Calculated properties

Task: estimate the r²SCAN+rVV10 result for a neutral Sn atom on Si's site in H-terminated Si(001)-(2×1) (computational cell spanning 2.36 nm^2).
Answer: change in the cell's outward dipole (with Sn in the top atomic layer, from the slab with Sn in the ninth atomic layer) 0.01 e Å, change in the cell's outward dipole (with Sn in the second atomic layer, from the slab with Sn in the ninth atomic layer) 0.01 e Å, change in the cell's outward dipole (with Sn in the third atomic layer (between the dimer rows), from the slab with Sn in the ninth atomic layer) 0.02 e Å, change in the cell's outward dipole (with Sn in the third atomic layer (under a dimer row), from the slab with Sn in the ninth atomic layer) -0.01 e Å, change in the cell's outward dipole (with Sn in the fourth atomic layer (between the dimer rows), from the slab with Sn in the ninth atomic layer) 0.01 e Å and change in the cell's outward dipole (with Sn in the fourth atomic layer (under a dimer row), from the slab with Sn in the ninth atomic layer) 0.00 e Å

Q: What does r²SCAN+rVV10//rev-vdW-DF2 give for the decomposition SiCl3CH2CHCH2* → SiCl2CH2CHCH2* + Cl* over Si-terminated IrSi(011), indexed with b < a < c (remark: not checked against measurements)?
A: The energy change of the surface reaction, each species adsorbed on its own is -1.75 eV.

Task: estimate the rev-vdW-DF2 result for Ru(0001) with adsorbed RuH2(PF3)4 (remark: this method missed its lab check on binding energies; an adsorbed state has a lower form, perhaps behind a barrier; some starts fell apart, so it may be short-lived).
Answer: harmonic free energy of adsorption at 10 Pa and 200 °C 0.75 eV, harmonic free energy of adsorption at 10 Pa and 300 °C 1.04 eV and harmonic free energy of adsorption at 10 Pa and 400 °C 1.33 eV

Task: estimate the r²SCAN+rVV10 result for the band of the symmetric C-H stretch of CH3 bonded to N (mixed with the C-H stretch of CH2 bonded to C and N; 3 modes per cell) at the reacting site after the step O-H* + Hf(NEtMe)4 → O-Hf(NEtMe)3* + HNEtMe on Ge(100)-(2×1):H,OH (one of each per dimer, OH at the same end of every dimer in a row) (slab model with a cell area of 1.3 nm²) (remark: the product may have lower forms).
Answer: ν̃_harm of the band's lowest-wavenumber component 2920 1/cm, position of the band's highest-lying mode in the harmonic approximation 2944 1/cm, harmonic IR band position for out-of-plane polarization 2942 1/cm and harmonic wavenumber for an electric field parallel to the surface 2928 1/cm

Q: What does ωB97M-V/C-PCM//B3LYP-D4 give for the aqueous-phase hydrolysis of the Ge-Si linkage by water in the GeH2(SiH3)-SiH3 cluster representing SiGe (model with 3 extra explicit waters, reacting directly in pure water without forming an adduct) (remark: this method missed its lab check; in ωB97M-V/SMD it lies below a neighboring minimum, so is no barrier from that side)?
A: The G(TS2, 2 H transfers) − G(separated reactants) at 25 °C is 194.6 kJ/mol.

Q: What does r2SCAN give for an O atom (bonded to 2 In, 1 Ga and 1 Zn; 3.41 Å from the defect) at an O vacancy holding one H (charge -1; as H on metal; the missing O was bonded to 1 Ga and 3 Zn; nearest metals Zn at 2.0 Å, Ga at 2.0 Å, In at 2.1 Å, Zn at 2.8 Å and Ga at 2.9 Å) in InGaZnO4 quenched into the amorphous state at 3 K ps⁻¹ (remark: such values missed their lab check; a learned potential made the glass; metals trap two of the electrons, and in HSE06 such forms are almost never as stable as charge +1)?
A: The ¹⁷O QCC (C_Q) is 2.04 MHz and the quadrupole asymmetry parameter η is 0.46.

Task: estimate the r2SCAN result for an O atom (bonded to 2 In and 2 Zn; 3.53 Å from the defect) at an O vacancy holding one H (charge +1; as H on metal; the missing O was bonded to 3 In; nearest metals In at 2.0 Å, In at 2.3 Å, In at 2.5 Å, Zn at 3.6 Å and In at 3.7 Å) in amorphous indium gallium zinc oxide with an atomic ratio of In:Ga:Zn = 3:1:2 (remark: such values missed their lab check; a learned potential made the glass).
Answer: ¹⁷O QCC (C_Q) 0.56 MHz and quadrupole asymmetry parameter η 0.77

Task: estimate the scalar-relativistic r²SCAN result for an isolated neutral He–Zr atom pair (lowest-energy state found, separate α and β spatial orbitals).
Answer: number of spin-up minus spin-down electrons with the atoms 0.07 Å apart 6, number of spin-up minus spin-down electrons with the atoms 0.1 Å apart 6, number of spin-up minus spin-down electrons with the atoms 0.125 Å apart 4, number of spin-up minus spin-down electrons with the atoms 0.15 Å apart 4, number of spin-up minus spin-down electrons with the atoms 0.2 Å apart 6 and number of spin-up minus spin-down electrons with the atoms 0.25 Å apart 6

Q: What does r²SCAN on HSE06 geometries give for chromium at the gallium position in wurtzite GaN in P63mc, no. 186 (charge +1, spin 1, about C3v symmetry, nucleus: N with 1 Cr at 1.88 Å and 3 Ga at 1.99 Å, 1.88 Å from the atom with the most spin, mean of 4 alike) (remark: in a test radical the isotropic part was over 25% off the all-electron value)?
A: The a_iso(¹⁴N) is -3.20 MHz and the ¹⁴N dipolar HFCC A_dip (A∥ = A_iso + 2A_dip) is -0.87 MHz.

Task: estimate the harmonic transition-state theory on rev-vdW-DF2 result for SiCl2I2* dissociation to SiClI2* and Cl* on C54-phase TiSi2(131) with mixed Si/Ti termination (indexed with a < b < c) (remark: this method missed its lab check on barriers; it probably has a faster way to split).
Answer: 300 °C reverse rate constant per site at unit coverages, log10(k/s⁻¹) 0.6 and log10 γ at 300 °C, γ = reaction probability per gas-surface collision 0.0

Q: What does HSE06 give for an oxygen interstitial in wurtzite CdSe (remark: a lower state may be missing; this method missed its lab check)?
A: The highest thermodynamically stable charge state is 1 e and the lowest thermodynamically stable charge state is 0.00 e.

Q: What does PBE0-D3(BJ)//ωB97X-D3(BJ) give for the ligand redistribution NbF5(g) + AlH3(g) → NbHF4(g) + AlH2F(g) (remark: not checked against measurements)?
A: The heat of reaction ΔH at 298 K is -24.7 kJ/mol.

Q: What does r2SCAN give for tetragonal (P42/nmc) HfO2 with uncompensated vacancies on 3.12% of the O sites (clamped to the polar phase's (111) plane at +2% biaxial strain, in its own lowest orientation, Hf32O62 cell) (remark: the same calculation in r2SCAN+rVV10 missed its lab check; the tetragonal cell is distorted, and is tetragonal only on average)?
A: The orientationally averaged static dielectric constant, clamped cell is 33.2, the static permittivity normal to the film at fixed strain, with its fourfold axis at about 55° to the film's normal is 29.2, the smallest principal static relative permittivity, strain-clamped is 17.2, the second-largest principal static permittivity at constant strain is 33.2 and the largest principal static relative permittivity ε^S is 49.4.

Task: estimate the r²SCAN on HSE06 geometries result for Al on Zr's site in monoclinic ZrO2 in P21/c (charge 0, spin 1/2, about C1 symmetry, nucleus: Al with 6 O at 1.86 to 2.11 Å, part of the defect, 2.11 Å from the atom with the most spin) (remark: a lower, rearranged state exists).
Answer: ²⁷Al nuclear quadrupole coupling constant (NQCC) 5.80 MHz and Voronoi spin population of the atom -0.008 electrons

Task: estimate the r²SCAN+rVV10 result for the etch step (*O)SiF3 + NH3(g) → *OH + SiF3(NH2)(g) (NH3 breaking the last Si-O back bond; once the site has reacted with 2 HF) on low-cristobalite SiO2(101) carrying 4.9 single silanol (≡Si–OH) sites per nm² (lateral cell size: 1.63 nm²) (remark: charges from the smooth valence density).
Answer: net Bader charge on the Si atom involved in the reaction at the transition state 3.24 e, net Bader charge on the O atom involved in the reaction at the transition state -1.53 e, net Bader charge on the N atom involved in the reaction at the transition state -1.63 e and net Bader charge on the H atom involved in the reaction at the transition state 0.60 e

Q: What does RPBE-D3//r²SCAN+rVV10 give for NF3 adsorbed on bare bixbyite In2O3(111) (coverage 0.56 per nm², reacted: split into NO (with O from the surface, on O) and 3 × F (on In), 3 F-N bonds opened) (remark: not checked against measurements; other products may be lower)?
A: The reactive adsorption energy E_ads vs. gas-phase adsorbate (more negative = stronger binding) is -5.56 eV.

Task: estimate the r2SCAN result for Cl on O's site in amorphous Ga2O3 (mean over sites) (remark: a learned potential made the glass; not checked against measurements).
Answer: V_O filling energy per ½Cl2 (charge 0 vacant, +1 occupied, εF at the CBM, negative if energy is released) -0.84 eV and V_O filling energy per ½Cl2 (charge +2 vacant, +1 occupied, εF at the CBM, negative if energy is released) -2.28 eV

Q: What does RPBE//rev-vdW-DF2 give for the reaction 1/2 [Al(N(CH3)2)3]2(g) + CoCp(CO)2(g) + H2(g) → CoAl(s) + CH3CHCH2(g) + 3 CH3NCH2(g) + C2H4(g) + 2 CO(g) (remark: this method missed its lab check, putting depositions too far uphill)?
A: The reaction energy (electronic) is 3.26 eV, the Gibbs reaction energy at 200 °C, all gases at 1 bar each is -0.74 eV, the Gibbs reaction energy at 300 °C, all gases at 1 bar each is -1.52 eV and the Gibbs reaction energy at 400 °C, all gases at 1 bar each is -2.28 eV.

Q: What does HSE06 give for the tin–nitrogen complex (Sn_Si–N_Si) in Si-I (charge 0, spin 1/2, about C3v symmetry, nucleus: Si with 3 Si at 2.33 to 2.34 Å and 1 Sn at 2.54 Å, 2.54 Å from the atom with the most spin, mean of 3 alike) (remark: the isotropic part lacks core polarization)?
A: The ²⁹Si A-tensor principal component of least magnitude is 0.43 MHz, the ²⁹Si hyperfine parameter A2 (principal values ordered by magnitude) is -0.62 MHz and the ²⁹Si A-tensor eigenvalue of greatest magnitude is -9.29 MHz.

Task: estimate the PBE0-D3(BJ)//ωB97X-D3(BJ) result for the gas-phase dissociative ionization e⁻ + BMe2(NCO) → BMe(NCO)⁺ + CH3 + 2 e⁻ (remark: not checked against measurements).
Answer: thermodynamic energy threshold E_thr at 0 K 10.57 eV

Task: estimate the r²SCAN+rVV10 result for polar orthorhombic (Pca21) HfO2 with Mg on 3.12% of the cation sites and compensating vacancies on 1.56% of the O sites ((111) film at +2% biaxial strain, one quasi-random Hf31MgO63 cell, lowest unconstrained path found for polarization reversal in 32 formula units) (remark: not checked against measurements; the path passes a structure below both polar states).
Answer: polarization switching barrier 29.4 meV per formula unit

Q: What does ωB97M-V/SMD//B3LYP-D4 give for the fourth transition state in the aqueous cleavage of the Si-N bond of Si(NH2)2-NH in the ring Si(NH2)2NH(SiH2NH)2 (a cluster model of silicon nitride) by OH⁻ (3 further explicit waters, etchant at 1 mol/L, associative path; at this point: Si-N breaks and 2 H transfers)?
A: The WBI of the Si–N bond to the leaving group is 0.35, the charge of the central Si in Knizia's intrinsic atomic orbital scheme is 1.72 e and the leaving-nitrogen IAO charge is -0.97 e.

Task: estimate the PBE0-D3(BJ)/SMD//B3LYP-D4 result for the aqueous reaction H2O2 + GeH(OH)(GeH3)2 → H2O + GeH(OOH)(GeH3)2 (undissociated molecules at 1 mol/L in pure water, no explicit solvent) (remark: checked against only a few measurements).
Answer: reaction Gibbs energy ΔrG at 25 °C 5.9 kJ/mol

Q: What does rev-vdW-DF2 give for B in place of one W atom 4.6 Å below the W(100) surface (B relaxes off the site) (remark: this method missed its lab check on pure metals)?
A: The substitution energy E_sub with BH3 gas minus 3/2 H2 as the B reservoir and solid W as the W reservoir is 1.91 eV.